Computed values

## pristine Co(0001), surface Co atom (bonded to 12 Co; 1.9 Å below the surface's top heavy atom; one of 16 alike)
PBEsol ΔSCF on r2SCAN+rVV10 geometries results
remark: its calibration, in a metal, may not carry over; about the mean of a spin-split line
Co 2p3/2 core-electron binding energy (CEBE) from EF on a scale anchored to one measured line: 778.43 eV

## bare CoSi₂(111) slab whose topmost trilayer is Si–Co–Si, surface Co atom (bonded to H and 7 Si; 0.5 Å below the adsorbate-free surface's top heavy atom) beside adsorbed atomic H, surface coverage 0.91 nm⁻²
PBEsol ΔSCF on r2SCAN+rVV10 geometries results
remark: its lab check passed, but had no case like this; its calibration, in a metal, may not carry over
Co 2p3/2 core-electron binding energy (CEBE) from EF on a scale anchored to one measured line: 778.47 eV